First-principles data

## AlVSeS3 (P3m1)
r2SCAN+rVV10 results
remark: the magnetic order is undecided
net magnetic moment: 0.2 μB per atom

## ZrInTbS₅ (Pnma)
r²SCAN results
remark: 4f moments left out
net magnetic moment: 0.0 μB per atom

## Fe5Ga (Cmmm)
r²SCAN results
net magnetic moment: 2.2 μB per atom

## Li2Se (I41md)
r²SCAN results
net magnetic moment: 0.0 μB per atom

## cryolite-type DyK₃F₆
r²SCAN results
remark: 4f moments left out
net magnetic moment: 0.0 μB per atom

## V₄ScTm₃Ge₄ (P4mm)
r²SCAN results
remark: 4f moments left out
net magnetic moment: 0.0 μB per atom

## ZnCoTiSb₂ (Pmn2₁)
r2SCAN+rVV10 results
net magnetic moment: 0.0 μB per atom

## SnAuBO₄ (P1)
r2SCAN+rVV10 results
remark: the magnetic order is undecided
net magnetic moment: 0.0 μB per atom

## ScGe₃N₅ (P2₁/m)
r²SCAN results
net magnetic moment: 0.0 μB per atom

## RuCrO₅ (Pnma)
r2SCAN+rVV10 results
net magnetic moment: 0.0 μB per atom

## HfScYO₅ (Cc)
r²SCAN results
net magnetic moment: 0.0 μB per atom

## Mn₂₀Li₇O₄₀ (P1)
r2SCAN+U results
net magnetic moment: 0.0 μB per atom